DFT results

Compound & Symmetry & System & Method & Result & experiment \\
\hline
graphite (C) & P63/mmc & - & r2SCAN+rVV10 & lattice parameter a 2.455 angstrom; cell length c 6.696 angstrom; mass density 2.282 g/cm3; average distance from each atom to its closest neighbor 1.418 angstrom; mean interlayer spacing ⟨d⟩ 3.348 angstrom & a = 2.461, c = 6.708 Å (graphite, 288 K, X-ray diffraction), density 3.51 g/cm³ (hexagonal diamond, theoretical density) \\
GeSi$_{3}$ & Cm & B-on-Si substitution (BSi) (site 2 of 9), 5.56% B doping & GGA-PBEsol & lattice parameter a 20.01 angstrom; b lattice parameter 3.824 angstrom; cell length c 6.646 angstrom; mean distance between the dopant and its 4 nearest neighbours 2.092 angstrom; change in average atomic volume -3.765 % & - \\
Ni$_{2}$O$_{4}$Si spinel & - & Ga-on-Si substitution (GaSi), 1/4 substitution & GGA-PBEsol & lattice parameter a 8.061 angstrom; mean distance between the dopant and its 4 nearest neighbours 1.869 angstrom; change in average atomic volume 1.502 % & - \\
B$_{2}$InN$_{3}$ & P3m1 & - & GGA-PBEsol & lattice parameter a 2.847 angstrom; cell length c 14.80 angstrom & - \\